Calculated properties

Task: estimate the MACE-MPA-0 (machine-learned potential) result for VRuIr6 (P4/mmm).
Answer: Hill shear modulus 230.8 GPa, isotropic Young's modulus in the Voigt–Reuss–Hill (VRH) scheme 579.0 GPa, C11 725.3 GPa, C12 196.3 GPa, C13 264.4 GPa and C33 636.2 GPa

Task: estimate the SOGGA result for orthorhombic Al3 Au6 Nb2 Ta1 (Cmmm, orthorhombic).
Answer: volume per atom 16.2 Å³/atom